Calculated properties

## MgPuO4 (Cmmm)
r2SCAN meta-GGA results
net magnetic moment μ: 0.0 μB/atom

## trigonal FeCo₄Ni₄ (P3̄m1)
r2SCAN meta-GGA results
net magnetic moment μ: 1.4 μB/atom

## tetragonal LaNb₄O₆ (P4/mmm)
r2SCAN meta-GGA results
net magnetic moment μ: 0.0 μB/atom

## rhombohedral Sc₂NF (R3̄m)
r2SCAN meta-GGA results
net magnetic moment μ: 0.0 μB/atom

## BaMg2Sb2 (P-3m1)
r2SCAN+rVV10 results
net magnetic moment μ: 0.0 μB/atom

## BaCoF4 (Cmc21)
r2SCAN meta-GGA results
net magnetic moment μ: 0.0 μB/atom

## NaV4O8 (Cm)
r2SCAN+U results
net magnetic moment μ: 0.4 μB/atom

## AgCd2AlS4 (I-42m)
r2SCAN+rVV10 results
net magnetic moment μ: 0.0 μB/atom

## K2HgSnSe4 (I-42m)
r2SCAN meta-GGA results
net magnetic moment μ: 0.0 μB/atom

## tetragonal Li₂Cu₂ZrSe₄ (I4̄2m)
r2SCAN meta-GGA results
net magnetic moment μ: 0.0 μB/atom

## orthorhombic YCo₃ (Cmcm)
r2SCAN meta-GGA results
net magnetic moment μ: 1.0 μB/atom
observed: YCo3 (phase not stated): saturation moment per atom = 0.38 μB (4.2 K, crystalline compound)

## ZrSb12O20 (I23)
r2SCAN meta-GGA results
net magnetic moment μ: 0.0 μB/atom

## rhombohedral Sb₂TeBr (R3̄m)
r2SCAN+rVV10 results
net magnetic moment μ: 0.0 μB/atom

## orthorhombic Ba₂CdAs₂ (Cmc2₁)
HSE06+D3 results
net magnetic moment μ: 0.0 μB/atom

## ScZr9Al2 (P4/mmm)
r2SCAN meta-GGA results
net magnetic moment μ: 0.0 μB/atom

## orthorhombic Ca₂Zn₃Pb₆ (Cmcm)
r2SCAN meta-GGA results
net magnetic moment μ: 0.0 μB/atom